1. Rb2Mg3NpF12 (R-3m): r2SCAN shifted to the HSE06 gap direct-transition absorption onset at α = 1 × 10⁴ cm⁻¹ 5.97 eV, theoretical energy difference ΔE (absorption onset minus band gap) 2.00 eV, direct-transition absorption onset at α = 10 × 10⁴ cm⁻¹ 7.14 eV, absorption coefficient at 589 nm from direct transitions 0.00 per μm, η_max of an ideal 0.5 μm thick solar cell (direct transitions only) 0.0 %
2. C24H30Dy2O18P6 (P-1): r2SCAN+rVV10 shifted to the HSE06 gap (remark: 4f levels left out) direct-transition absorption onset at α = 1 × 10⁴ cm⁻¹ 5.03 eV, theoretical energy difference ΔE (absorption onset minus band gap) 0.11 eV, direct-transition absorption onset at α = 10 × 10⁴ cm⁻¹ 5.12 eV, absorption coefficient at 589 nm from direct transitions 0.00 per μm, η_max of an ideal 0.5 μm thick solar cell (direct transitions only) 0.0 %
3. Mg2CdS3 (Fdd2): r2SCAN shifted to the HSE06 gap direct-transition absorption onset at α = 1 × 10⁴ cm⁻¹ 3.60 eV, theoretical energy difference ΔE (absorption onset minus band gap) 0.03 eV, direct-transition absorption onset at α = 10 × 10⁴ cm⁻¹ 4.46 eV, absorption coefficient at 589 nm from direct transitions 0.00 per μm, η_max of an ideal 0.5 μm thick solar cell (direct transitions only) 0.9 %
4. BaBON (P21/c): r2SCAN shifted to the HSE06 gap direct-transition absorption onset at α = 1 × 10⁴ cm⁻¹ 4.40 eV, theoretical energy difference ΔE (absorption onset minus band gap) 0.33 eV, direct-transition absorption onset at α = 10 × 10⁴ cm⁻¹ 5.31 eV, absorption coefficient at 589 nm from direct transitions 0.00 per μm, η_max of an ideal 0.5 μm thick solar cell (direct transitions only) 0.0 %
5. SrLa2ZrO6 (R3): r2SCAN shifted to the HSE06 gap direct-transition absorption onset at α = 1 × 10⁴ cm⁻¹ 5.98 eV, theoretical energy difference ΔE (absorption onset minus band gap) 0.31 eV, direct-transition absorption onset at α = 10 × 10⁴ cm⁻¹ 6.15 eV, absorption coefficient at 589 nm from direct transitions 0.00 per μm, η_max of an ideal 0.5 μm thick solar cell (direct transitions only) 0.0 %
6. BiScGeO5 (C2/c): r2SCAN shifted to the HSE06 gap direct-transition absorption onset at α = 1 × 10⁴ cm⁻¹ 4.10 eV, theoretical energy difference ΔE (absorption onset minus band gap) 0.35 eV, direct-transition absorption onset at α = 10 × 10⁴ cm⁻¹ 4.51 eV, absorption coefficient at 589 nm from direct transitions 0.00 per μm, η_max of an ideal 0.5 μm thick solar cell (direct transitions only) 0.1 %
7. scheelite-type NH4TcO4: r2SCAN+rVV10 shifted to the HSE06 gap direct-transition absorption onset at α = 1 × 10⁴ cm⁻¹ 4.98 eV, theoretical energy difference ΔE (absorption onset minus band gap) 0.14 eV, direct-transition absorption onset at α = 10 × 10⁴ cm⁻¹ 5.06 eV, absorption coefficient at 589 nm from direct transitions 0.00 per μm, η_max of an ideal 0.5 μm thick solar cell (direct transitions only) 0.0 %
8. K3Cr(O2)4 (I-42m): r2SCAN shifted to the HSE06 gap direct-transition absorption onset at α = 1 × 10⁴ cm⁻¹ 4.00 eV, theoretical energy difference ΔE (absorption onset minus band gap) 0.07 eV, direct-transition absorption onset at α = 10 × 10⁴ cm⁻¹ 4.31 eV, absorption coefficient at 589 nm from direct transitions 0.00 per μm, η_max of an ideal 0.5 μm thick solar cell (direct transitions only) 0.0 %